Formula	Symmetry	System	measured	Method	Remark	Formation energy per atom [eV atom⁻¹]
hexagonal AgFeNdSi₃	No. 187	-	-	DFT-PBE	-	-0.22
hexagonal CuRh	No. 187	-	-	PW91	-	0.09
cubic Al₂IrLi	No. 225	-	-	MACE-MPA-0 (machine-learned potential)	-	-0.74
orthorhombic TiPbO₃	No. 74	-	TiPbO3 (tetragonal, P4mm): formation enthalpy -1145.2 kJ/mol (298 K)	DFT (r2SCAN)	-	-2.56
tetragonal Pt₂AgTi	No. 123	-	-	DFT-PBE	-	-0.46
hexagonal AlCd₂Ca₂As	No. 174	-	-	DFT-PBEsol	-	-0.52
tetragonal Be₄HgTe₅	No. 82	-	-	DFT-PBEsol	-	-0.30
tetragonal Al₂FeLa₃O₉	No. 123	-	-	DFT-PBE	-	-2.95
Bi2TiWO8	C2	-	-	DFT-PBE	-	-2.02
KWO3	Pm-3m	-	-	DFT-PBEsol	-	-2.23
orthorhombic Bi₃GaIn₂	No. 44	-	-	PBE+D3(BJ)	doubtful: it includes the strain energy of another functional's geometry	0.09
4H-SiC	P63mc	started as P63mc (form 2)	formation enthalpy -66.6 kJ/mol, or -0.345 eV/atom (4H)	DFT-PBE	doubtful: it includes the strain energy of another functional's geometry	-0.25
tetragonal Al₂NiRh	No. 123	-	-	DFT (r2SCAN)	-	-0.91
orthorhombic Ni₂CoPt₃Fe₂	No. 25	-	-	SevenNet-0 (machine-learned potential)	-	-0.07
monoclinic YInSc₂N₄	No. 10	-	-	PET-MAD-S 1.6 (machine-learned potential)	-	-1.57
InAl3O6	Cm	-	-	DFT-PBE	-	-2.56